Computed values

PBEsol ΔSCF on r2SCAN+rVV10 geometries predicts that a surface Hf atom (bonded to 6 O, and to Cl of the adsorbate; 1.8 Å below the adsorbate-free surface's top heavy atom; one of 3 alike) beside reacted ZrCl4 (split into Cl3Zr (on Hf and O) and Cl (on Hf)) on hydroxylated monoclinic HfO₂ (-111) facet with 2.3 terminal OH and 2.3 μ-OH groups per nm² (coverage 0.76 per nm²) (remark: its lab check passed, but had no case like this; its calibration, in a metal, may not carry over; other products may be lower; less sure for a transition metal in a compound) has a Hf 4f7/2 core ionization energy (relative to the vacuum level of the surface with no adsorbate, calibrated using one experimental peak) of 21.05 eV.
PBEsol (partly with r2SCAN force constants) + T-matrix and Boltzmann transport gives Hf on Zn's site in ZnInGaO4 [R3m] (ordered model, charge +2, no free-carrier scattering, 1e20 defects/cm³, averaged over directions) (remark: the same calculation in r2SCAN missed its lab check on dopants that give free carriers; the defect's scattering is probably a little low; the real, disordered material conducts heat much less well; probably a little high, from the phonon mesh) a decrease in the lattice contribution to the thermal conductivity at 300 K of 21 % and a thermal resistivity increment ΔW (300 K) of 11 m K/kW.
DFT-HSE06 gives In-site Sn near the a-Al₂O₃/a-In₃GaZn₂O₈ interface (6.6 Å into the amorphous In3GaZn2O8 from interface 1) (remark: one site in one model; shallow levels aren't counted) a charge state stable throughout the band gap of amorphous In₃GaZn₂O₈ of 1 e.
r2SCAN+rVV10 predicts that Al cluster with 5 atoms on Cu(111) (unreacted with the surface) (remark: this method missed its lab check; a larger cell may hold a lower, longer shape) has an energy of the heaped or upright form less the flat-lying form of 0.65 eV.
a collision-limit estimate on CCSD(T)//PBE0-D3(BJ) predicts that the gas-phase reaction Zr(NCO)4 → Zr(NCO)3 + NCO (remark: not checked against measurements) has a log10 of the upper-bound first-order rate constant (s⁻¹) in the high-pressure limit at 200 °C of -35.5, a log10 of the upper-bound first-order rate constant (s⁻¹) in the high-pressure limit at 300 °C of -25.9 and a log10 of the upper-bound first-order rate constant (s⁻¹) in the high-pressure limit at 400 °C of -19.2.
DFT-HSE06 predicts that substitutional beryllium on the aluminum site (Be_Al) in ordered Sc₀.₁₂₅Al₀.₈₇₅N [#8] (an ordered alloy, on the 2a site with 4 N neighbours at a mean 1.91 Å) (remark: the host's gap may be too narrow; not checked against measurements) has an E(0/1-) - E_VBM of 1.37 eV and an E_CBM - E(0/1-) of 4.01 eV.
HSE06 ΔSCF on r2SCAN+rVV10 geometries gives an N atom (in H4NSi; bonded to 2 H and Si; accepting an H bond from O) of the adsorbed product of the step O-SiH2(NEt2)* + NH3 → O-SiH2(NH2)* + HNEt2 (earlier: SiH2(NEt2)2 binds at O-H and loses NEt2 as HNEt2) on α-cristobalite SiO2(101) with 4.9 single silanols per nm² (coverage 0.61 per nm²) (remark: not checked against measurements; the product may have lower forms) a N 1s binding energy shift relative to N bonded to 3 H in gas-phase NH₃ of -0.61 eV.
HSE06-D3(BJ)//r2SCAN+rVV10 gives the reaction O-H* + Hf(OtBu)4 → O-Hf(OtBu)3* + tBuOH (Hf(OtBu)4 = tetrakis(tert-butoxo)hafnium) on a-TiO₂ slab with 4.1 surface OH per nm² (1.46 nm² cell) (remark: not checked against measurements; one patch of a glass that a learned potential made; the path is probably at a poor site) an energy change of reaction from isolated reactants to adsorbed products of -2.20 eV, a ΔE_rxn (separated reactants → separated products) of -1.45 eV, a reaction energy from the separated reactants to the separated products, with the surface annealed of -1.56 eV and an E_des of the gaseous product of 0.75 eV.
DFT-r2SCAN predicts that interstitial iron (Feᵢ) in Si (neutral, 2 unpaired electrons) has a distance between Fe and its 4 nearest Si neighbours of 2.39 Å, a Fe–Si bond-stretching force constant (4 nearest Si neighbours) of 3.2 eV/Å², a 5th to 10th shortest Fe–Si interatomic distance of 2.73 Å and a Fe–Si stretching force constant for the 5th to 10th nearest Si atoms of 0.9 eV/Å².
HSE06-D3(BJ)//r2SCAN+rVV10 predicts that the reaction Zr* + F* + H(Me2amd)(g) → Zr(Me2amd)* + HF(g) (Me2amd = N,N'-dimethylacetamidinate) at the added Zr atom (originally bonded to 6 F) on β-ZrF₄(100) with one added ZrF₄ unit (1.54 nm² cell) (remark: not checked against measurements) has a reaction energy of ligand uptake of -0.55 eV.
PBEsol + Landauer transport gives P at the (11-23)[1-100] symmetric tilt grain boundary in hcp Ru (substituting for Ru, 1.21 solute atoms per nm²) (remark: the same calculation in r2SCAN missed its lab check on pure metals' clean boundaries; may not be converged) a solute contribution to the specific grain boundary resistance of 0.031 fΩ m², a specific resistance of 0.678 fΩ m², a mean reflection coefficient for electrons of 54.0 % and a specific Landauer conductance (per unit area) of 0.7957 ×10¹⁵ S/m².
DFT-r2SCAN predicts that substitutional niobium on the magnesium site (Nb_Mg) in MgO has a closest niobium–oxygen distance, charge state +1 of 2.13 Å, a Nb displacement from the ideal lattice site, charge state +1 of 0.01 Å, a closest niobium–oxygen distance, charge state 0 of 2.23 Å and a Nb displacement from the ideal lattice site, charge state 0 of 0.00 Å.
DFT-r2SCAN predicts that a complex of substitutional rhenium and the vacancy (Re_Mo–Vac_Mo) in Mo (in the lowest form on its migration path) (remark: a rival form or path lies close; the same calculation in PBEsol missed its lab check) has a lowest eigenvalue of the elastic dipole tensor (positive for lattice expansion) of -11.5 eV, a middle principal value of the elastic dipole tensor Pij (positive = expands the crystal) of -11.5 eV and a maximum eigenvalue of the elastic dipole tensor Pij (positive = expansive) of -10.6 eV.
PBE0-D3(BJ) predicts that the gas-phase reaction MoCl4 → MoCl3 + Cl has a BDE_298 of 333.4 kJ/mol and a ΔS_rxn at 298 K and 1 bar of 137 J/(mol K).
DFT-HSE06 predicts that substitutional mercury on the aluminum site (Hg_Al) in corundum (Al₂O₃) (in its lowest form at each charge) (remark: the supercell may bias an open shell's anisotropy; not checked against measurements) has a lowest of the three principal elastic dipole components, charge +1, Fermi level pinned to the VBM (positive = lattice dilation) of 17.2 eV, a second-largest principal value of the elastic dipole tensor Pij at q = +1 with the Fermi level at the valence band edge (positive sign for expansion) of 17.2 eV and a maximum eigenvalue of the elastic dipole tensor Pij for q = +1 and EF = E_VBM (positive = expansive) of 22.5 eV.
optB88-vdW//rev-vdW-DF2 gives the reaction C2H2* → 2 CH* on Si-terminated MnP-type RhSi(011) (axes b < a < c) (remark: not checked against measurements) a reaction energy for separately adsorbed reactants and products of 1.77 eV.
scalar-relativistic MP2 gives an isolated system of one neutral silicon atom and one neutral titanium atom (lowest electronic state found, head-on collision, by centre-of-mass energy) (remark: not checked against measurements) an internuclear separation at closest approach for E = 3000 eV of 0.2838 Å.
ωB97M-V without VV10//ωB97X-D3(BJ) gives gaseous W(iPr)Cl5 (name: pentachloro(isopropyl)tungsten) (remark: not checked against measurements) an average static electronic dipole polarizability of 24.3 Å³.
transition-state theory on optB88-vdW//r2SCAN+rVV10 predicts that tetrakis(ethylmethylamido)hafnium adsorbed on a full inhibitor layer of acetic acid (bound by AcOH + NH2* → C2H3O2* + NH3; 4.3 per nm²), less one molecule per cell, on amorphous Si3N4 with 4.3 NH2 and 4.3 NH per nm² (1.16 nm² cell, gas at 10 Pa) (remark: not checked against measurements; crowded by its periodic images; one patch of a glass that a learned potential made; the slab has a lower form; with estimated vibrations) has a log10 of the equilibrium site occupancy (fraction of sites) by the intact molecule at 250 °C, neglecting reactions of -4.8.
r2SCAN+rVV10//rev-vdW-DF2 predicts that the reaction C2H6* → 2 CH3* on N/Ti-terminated TiN(100) (remark: not checked against measurements) has a reaction energy for separately adsorbed reactants and products of 0.50 eV.
B2GP-PLYP-D3(BJ)//ωB97X-D3(BJ) predicts that B(AsH₃)⁺ formation from gas-phase BH(AsH₃) (e⁻ + BH(AsH₃) → B(AsH₃)⁺ + H + 2e⁻) (remark: not checked against measurements; a ground state's spin is unsure; a species has a lower, rearranged form; the neutral has a lower form) has a thermodynamic threshold energy at 0 K of 10.33 eV.
DFT-r2SCAN gives Zn-Zr co-doped wurtzite AlN with 8.33% Zn and 8.33% Zr on the cation sites ((0001) film at -3% biaxial strain, one quasi-random Al40Zn4Zr4N48 cell) (remark: the same calculation in HSE06 missed its lab check) a calculated band gap (counting any defect levels) of 2.7 eV.
B2GP-PLYP-D3(BJ)//ωB97X-D3(BJ) predicts that the gas-phase dissociative electron attachment e⁻ + SiF2(NHMe) → SiF2 + NHMe⁻ (remark: not checked against measurements) has a thermodynamic threshold energy at 0 K of 1.97 eV.
r2SCAN-D4/SMD//B3LYP-D4 predicts that the reaction of H₂O₂ with Si(SiH₃)₂(OSiH₃)₂ in water to give H₂O and Si(SiH₃)(OSiH₃)₃ (undissociated molecules at 1 mol/L in pure water, no explicit solvent) (remark: checked against only a few measurements) has a ΔG_rxn at 25 °C of -537.5 kJ/mol.
B2GP-PLYP-D3(BJ)//ωB97X-D3(BJ) gives gaseous Mn(allyl) (name: (allyl)manganese) (remark: the quintet is spin-contaminated, so the true gap may differ much) a ΔE_elec (quintet minus septet) of 0.41 eV.
rev-vdW-DF2 predicts that CH2 on S's site in free-standing monolayer 2H-WS2 (remark: not checked against measurements) has a formation energy when neutral (from graphite, H2 gas and α-S) of 2.10 eV.
r2SCAN+rVV10//rev-vdW-DF2 predicts that Al(CH3)ClI adsorbed on Al-terminated Al3Ti(110) (remark: the same calculation in rev-vdW-DF2 missed its lab check on binding energies; some starts fell apart, so it may be short-lived) has a Gibbs adsorption energy within the harmonic approximation at 200 °C and 10 Pa of -0.63 eV, a Gibbs adsorption energy within the harmonic approximation at 300 °C and 10 Pa of -0.36 eV and a Gibbs adsorption energy within the harmonic approximation at 400 °C and 10 Pa of -0.09 eV.
rev-vdW-DF2 predicts that the reaction Ir(acac)(CO)* → Ir(CO)* + acac* on Si-terminated IrSi(011) (axes b < a < c) (acac: acetylacetonate) (remark: this method puts whole depositions too far uphill) has a reaction energy for separately adsorbed reactants and products of 0.18 eV.
r2SCAN-D4//ωB97X-D3(BJ) gives the gas-phase dissociation Ga(MeCp)Me → GaMe + MeCp (remark: not checked against measurements) a 0 K bond dissociation energy of 1.27 eV.
B3LYP-D4/C-PCM gives the H₃O⁺-assisted cleavage of the Si–N bond of Si(NH₂)₃-N(SiH₃)₂ (a Si3N4 model cluster) by H₃PO₄ in water (3 further explicit waters, etchant at 1 mol/L, its parts already together, associative path) (remark: this method missed its lab check; probably overstates the barrier, as another protonated group would leave first; ωB97M-V's Si-N barriers are far below those from measured etch rates) an increase in Gibbs energy at 25 °C across the pair of points setting the barrier in ωB97M-V of 48.9 kJ/mol.
DFT-PBEsol predicts that V_HfV_Si in HfSi₂ [#63] (remark: not checked against measurements) has a pairing energy for Si vacancy and Hf vacancy (positive if bound) of -0.33 eV.
ωB97M-V//r2SCAN+rVV10 predicts that the reaction N-H* + SiMe3(NMe2) → N-SiMe3* + HNMe2 (first ligand exchange) on GaN(10-10) surface terminated by one NH₂ per top-layer Ga and one H per top-layer N (0.99 nm² cell) (remark: r2SCAN+rVV10 missed its lab check on barriers) has an activation barrier relative to the adsorbed state of 1.92 eV, a transition-state energy relative to the separated reactants of 1.27 eV, a reverse barrier height with respect to the products in their adsorbed state of 2.02 eV and a ΔE‡_overall, largest rise from any state to a subsequent one, desorption step included of 1.92 eV.